First-principles data

TaWS3Se (P3m1), -1% biaxial strain in the (0001) plane
functional: DFT (LDA)
mean density of states in a window of roughly ±0.2 eV centred on EF: 0.438 states/eV per atom

LiLaZn4Ge4 (P4mm, no. 99), +3% uniaxial strain along [110]
functional: DFT-PBEsol
mean density of states in a window of roughly ±0.2 eV centred on EF: 0.198 states/eV per atom
strain energy: 2.809 meV per atom
uniaxial normal stress (compression negative): 2.170 GPa

PtAl2 (I4/mcm, no. 140)
functional: DFT (LDA)
mean density of states in a window of roughly ±0.2 eV centred on EF: 0.404 states/eV per atom

ZnHg3SeTe3 (P4/mmm)
functional: DFT-PBEsol
remark: doubtful
mean density of states in a window of roughly ±0.2 eV centred on EF: 0.481 states/eV per atom